DFT (r2SCAN) run on NbMoC2 (space group R-3m) finished: density ρ = 8.25 g/cc, E_hull (compound itself excluded from the hull) = 89 meV atom⁻¹, cohesive energy = 7.13 eV atom⁻¹, total DOS at the Fermi energy = 0.31 per eV per atom
r2SCAN+U run on LaMnThOsO7 (space group Imm2) finished: density ρ = 8.13 g/cc, E_hull (compound itself excluded from the hull) = 104 meV atom⁻¹